Computed values

a-SiO2 (4.1 OH/nm²), reaction O-H* + MoO2Cl2 → O-MoO2Cl* + HCl at a full inhibitor layer of 1,2,4-triazole (bound by triazole + OH* → C2H2N3* + H2O; 3.4 per nm²), 1.45 nm² surface unit cell, gas-phase pressure of 10 Pa by transition-state theory on ωB97M-V//r2SCAN+rVV10 (remark: not checked against measurements; one patch of a glass that a learned potential made; the slab has a lower form; with estimated vibrations) -> log10 of the rate constant of the reaction from the adsorbed state in s⁻¹ (400 °C) -5.3